Calculated properties

- MoN (space group Pnma), interstitial Cl, another low site, Cl takes a site of N and pushes that atom out, Cl next to 6 Mo and 8 N, host N displaced off the lattice sites, 0.10 Å from the nearest ideal N site: DFT (r2SCAN) vibrational energy ħω of Cl in the fixed host (lowest of three modes) 41 meV, vibrational energy ħω of Cl in the fixed host (middle of three modes) 48 meV, vibrational energy ħω of Cl in the fixed host (highest of three modes) 49 meV